First-principles data

At the GGA-PBE level, tungstic oxide in P4/nmm, No. 129 (remark: doubtful) shows a shortest W–X distance (X any atom) of 1.769 Å.

At the GGA-PBE level, WMo in P21/m shows a shortest W–X distance (X any atom) of 2.743 Å.

At the r²SCAN level, monoclinic tungsten diphosphide shows a shortest W–X distance (X any atom) of 2.466 Å.